ωB97X-D3(BJ) predicts that gaseous Ru(PF3)3 (name: tris(trifluorophosphine)ruthenium) (remark: a ground state's spin is unsure) has a smallest ruthenium–phosphorus internuclear separation (central atom to ligand) of 2.092 Å, a longest Ru(center)–P(ligand) distance of 2.177 Å, a smallest phosphorus–ruthenium–phosphorus angle of 90 ° and a widest P–Ru–P angle of 132 °.